DFT results

Q: What does PBEsol give for Si: silicon with 3 N and 1 Si added, in charge state +1, structure ad54dc?
A: The energy difference ΔE with respect to the starting configuration is -0.68 eV.